Computed values

When Cl⁻ formation from gaseous ZrCl₃(NiPr₂) by electron-induced ion-pair dissociation, leaving a rearranged ZrCl₂(NiPr₂)⁺ fragment is calculated with ωB97M-V//ωB97X-D3(BJ) (remark: not checked against measurements), the thermochemical onset at 0 K is 7.80 eV. When the gas-phase dissociative electron attachment e⁻ + Ti(NMe2)3(O2CH) → Ti(NMe2)2(O2CH)⁻ + NMe2 is calculated with B2GP-PLYP-D3(BJ)//ωB97X-D3(BJ) (remark: not checked against measurements; a ground state's spin is unsure), the thermochemical onset at 0 K is 3.18 eV. When the gas-phase dissociative ionization e⁻ + Co(acac)(CO) → Co(acac)⁺ + CO + 2 e⁻ (acac: acetylacetonato) is calculated with PBE0-D3(BJ)//ωB97X-D3(BJ) (remark: not checked against measurements), the thermochemical onset at 0 K is 8.40 eV. We ran ωB97M-V//ωB97X-D3(BJ) on the gas-phase ion-pair formation e⁻ + Ti(C5Me5)H3 → Ti(C5Me5)H2⁺ + H⁻ + e⁻ (remark: not checked against measurements) and found that its thermochemical onset at 0 K is 8.18 eV. When the gas-phase dissociative electron attachment e⁻ + MoF5(hmds) → MoF4(hmds)⁻ + F (hmds: bis(trimethylsilyl)amido) is calculated with r²SCAN-D4//ωB97X-D3(BJ) (remark: not checked against measurements), the thermochemical onset at 0 K is 1.41 eV. When the gas-phase dissociative electron attachment e⁻ + Hf(vinyl)(NMe2)3 → Hf(vinyl)(NMe2)2 + NMe2⁻ is calculated with r²SCAN-D4//ωB97X-D3(BJ) (remark: not checked against measurements), the thermochemical onset at 0 K is 3.49 eV. We ran r²SCAN-D4//ωB97X-D3(BJ) on the gas-phase dissociative electron attachment e⁻ + SeCl(OtBu) → SeCl⁻ + OtBu (remark: not checked against measurements) and found that its thermochemical onset at 0 K is -0.05 eV. When the gas-phase ion-pair formation e⁻ + BMe2(OPh) → BMe(OPh)⁺ + CH3⁻ + e⁻ is calculated with CCSD(T)//ωB97X-D3(BJ) (remark: not checked against measurements), the thermochemical onset at 0 K is 10.12 eV.